| Formula | Space group | System | measured | Method | Result |
|---|---|---|---|---|---|
| gallium antimonide | - | substitutional Sn impurity at the Ga site, 25% Sn doping | - | DFT-PBE | cell parameter a 6.392 angstrom; avg. dopant–NN distance (4 neighbors) 2.900 angstrom; change in cell volume per atom 8.787 % |
| Al<sub>2</sub>Mg<sub>3</sub>O<sub>6</sub> | R3m, #160 | substitutional Sb impurity at the Mg site (site 2 of 3), 1/12 substitution | - | DFT-PBEsol | cell parameter a 3.156 angstrom; lattice parameter c 41.32 angstrom; avg. dopant–NN distance (4 neighbors) 2.199 angstrom; change in cell volume per atom 2.793 % |
| InSb<sub>3</sub>Se<sub>3</sub>Te<sub>3</sub> | - | isolated sheet | - | DFT-PBE | cell parameter a 4.195 angstrom; length of lattice vector b 7.248 angstrom; avg. NN distance r<sub>NN</sub> 2.863 angstrom; thickness excluding van der Waals radii 7.176 angstrom; mean interatomic distance between selenium and its 3 nearest neighbouring atoms 2.862 angstrom |
| LiNiVO4 | Cmcm | Cd substituting for Li, 1 in 4 | - | DFT-PBE | cell parameter a 5.669 angstrom; length of lattice vector b 8.679 angstrom; lattice parameter c 6.349 angstrom; avg. dopant–NN distance (4 neighbors) 2.228 angstrom; change in cell volume per atom 4.570 % |
| SnSi<sub>3</sub> | P3m1, #156 | - | - | DFT-PBE | cell parameter a 4.051 angstrom; lattice parameter c 6.732 angstrom; crystal density 3.522 g/cm^3; avg. NN distance r<sub>NN</sub> 2.436 angstrom; minimum pair distance r<sub>min</sub> (H atoms omitted) 2.374 angstrom |
| SiSn | Pmma | - | - | DFT-PBE | cell parameter a 4.209 angstrom; length of lattice vector b 4.298 angstrom; lattice parameter c 6.127 angstrom |
| SnSi<sub>7</sub> | R3m, #160 | substitutional Al impurity at the Si site (site 7 of 7), 3.57% Al doping | - | DFT-PBEsol | cell parameter a 3.928 angstrom; lattice parameter c 39.07 angstrom; avg. dopant–NN distance (4 neighbors) 2.461 angstrom; change in cell volume per atom 0.649 % |
| TiZrSi<sub>2</sub> | - | (100)-oriented slab, thickness ≈ 7 Å, indices referred to the ordered cell | - | DFT-PBEsol | cell parameter a 5.141 angstrom; length of lattice vector b 6.697 angstrom; avg. NN distance r<sub>NN</sub> 2.490 angstrom; thickness excluding van der Waals radii 5.712 angstrom |
| In<sub>3</sub>Se<sub>2</sub>S | - | isolated sheet | - | DFT (r2SCAN) | cell parameter a 3.985 angstrom; length of lattice vector b 20.69 angstrom; avg. NN distance r<sub>NN</sub> 2.600 angstrom; thickness excluding van der Waals radii 5.399 angstrom; mean interatomic distance between indium and its 4 nearest neighbouring atoms 2.657 angstrom |
| HfZnCu<sub>2</sub>Se<sub>4</sub> | I-4, #82 | substitutional In impurity at the Zn site, 1/4 substitution | - | DFT-PBEsol | cell parameter a 5.624 angstrom; lattice parameter c 11.53 angstrom; avg. dopant–NN distance (4 neighbors) 2.714 angstrom; change in cell volume per atom 1.737 % |
| wurtzite AlP | P63mc | - | AlP (cubic, F-43m): density 2.4 g/cm³ (300 K) | DFT-PBEsol | cell parameter a 3.865 angstrom; lattice parameter c 6.345 angstrom; crystal density 2.344 g/cm^3; avg. NN distance r<sub>NN</sub> 2.369 angstrom; shortest interatomic contact 2.369 angstrom |
| SnSi<sub>2</sub>Ge<sub>3</sub> | I-4m2, #119 | - | - | DFT-PBEsol | cell parameter a 4.053 angstrom; lattice parameter c 17.22 angstrom; crystal density 4.611 g/cm^3; avg. NN distance r<sub>NN</sub> 2.456 angstrom; minimum pair distance r<sub>min</sub> (H atoms omitted) 2.427 angstrom |
| Ga<sub>3</sub>In<sub>2</sub>As<sub>5</sub> | R3m, #160 | - | - | DFT-PBEsol | cell parameter a 4.124 angstrom; lattice parameter c 50.69 angstrom; crystal density 5.426 g/cm^3; avg. NN distance r<sub>NN</sub> 2.496 angstrom; shortest interatomic contact 2.446 angstrom |
| NiPt<sub>3</sub>Fe<sub>2</sub> | P2/m, #10 | - | - | DFT-PBE | cell parameter a 4.617 angstrom; length of lattice vector b 2.726 angstrom; lattice parameter c 6.594 angstrom; crystal density 15.13 g/cm^3; avg. NN distance r<sub>NN</sub> 2.666 angstrom; conventional unit cell angle β 91.85 deg |
| Pb<sub>3</sub>Ba | R-3m, #166 | - | a = 7.287, c = 25.77 Å (hR9), density 9.62 g/cm³ (Mg3In type, single crystal, X-ray density, single-crystal X-ray diffraction) | DFT (r2SCAN) | cell parameter a 7.393 angstrom; lattice parameter c 26.10 angstrom; crystal density 9.180 g/cm^3; avg. NN distance r<sub>NN</sub> 3.380 angstrom; mean interatomic distance between lead and its 12 nearest neighbouring atoms 3.636 angstrom |
| Ti<sub>2</sub>Si<sub>3</sub>C<sub>5</sub> | R3m, #160 | substitutional P impurity at the Si site (site 2 of 3), 16.7% P doping | - | DFT-PBE | cell parameter a 3.156 angstrom; lattice parameter c 39.87 angstrom; avg. dopant–NN distance (4 neighbors) 1.886 angstrom; change in cell volume per atom -0.644 % |